First-principles data

RbLiN2H4 (space group Pnma), hole transport
functional: HSE06 + spin-orbit coupling
Seebeck coefficient at 300 K (doping 1e+18 per cm³): 668 μV/K
Seebeck coefficient at 300 K (doping 1e+19 per cm³): 470 μV/K
Seebeck coefficient at 300 K (doping 1e+20 per cm³): 274 μV/K
Seebeck coefficient at 300 K (doping 1e+21 per cm³): 93 μV/K